{"compound": "GeS2 (amorphous)", "system": "one CO2 molecule, most favorable site in one cell, center to nearest glass atom 1.25 Å before insertion, shortest contact after insertion 3.12 Å for O–S", "method": "PBE0-D3(BJ) on r2SCAN+rVV10 geometries", "remark": "not checked against measurements; a learned potential made the glass; a structure isn't fully relaxed", "binding energy of the dissolved species in the host (free gas as zero, negative if bound) [eV]": -0.29}
{"compound": "TiSi2", "space_group": "Cmcm", "system": "interstitial In atom", "method": "r²SCAN", "remark": "not checked against measurements; a lower, disordered structure isn't counted; it pushes an atom of Si off its site", "In defect formation energy (reference: elemental bulk In) [eV]": 5.78}
{"compound": "amorphous MgSiO3", "system": "one He atom, at one cell's lowest site, centred 2.76 Å from the nearest atom of the undisturbed glass, closest contact He to O 2.77 Å", "method": "r2SCAN+rVV10", "remark": "not checked against measurements; a learned potential made the glass", "binding energy of the dissolved species in the host (free gas as zero, negative if bound) [eV]": -0.03, "zero-point correction to the dissolution energy [eV]": 0.02}
{"compound": "CuAl2", "space_group": "I4/mcm", "system": "La replacing Cu, rich limits from the elemental reference phases or the onset of spontaneous vacancy formation, neglecting secondary compound phases", "method": "PBEsol on r2SCAN geometries", "remark": "not checked against measurements; the whole cell distorts, so it may depend on the cell's size", "La impurity formation energy in the Cu-rich limit, referenced to bulk La [eV]": 3.16, "La impurity formation energy in the Al-rich limit, referenced to bulk La [eV]": 2.64}
{"compound": "MoC", "space_group": "P-6m2", "system": "Zr replacing Mo", "method": "RPBE on r2SCAN geometries", "remark": "not checked against measurements", "heat of solution of zirconium (references: bulk Zr and bulk Mo) [eV]": 0.80}
{"compound": "MoN", "space_group": "Pnma", "system": "Pd replacing Mo", "method": "RPBE on r2SCAN geometries", "remark": "not checked against measurements; the perfect host can distort, which makes this less sure", "heat of solution of palladium (references: bulk Pd and bulk Mo) [eV]": 2.73}
{"compound": "ZrSi2", "space_group": "Cmcm", "system": "Be on Zr's site, rich limits set by the pure elements or spontaneous vacancies, ignoring other compounds", "method": "r²SCAN", "remark": "not checked against measurements", "Be impurity formation energy in the Zr-rich limit, referenced to bulk Be [eV]": 3.92, "Be impurity formation energy in the Si-rich limit, referenced to bulk Be [eV]": 2.34}
{"compound": "NbSi2", "space_group": "P6_222", "system": "Ag replacing Nb", "method": "PBEsol on r2SCAN geometries", "remark": "not checked against measurements", "heat of solution of silver (references: bulk Ag and bulk Nb) [eV]": 3.64}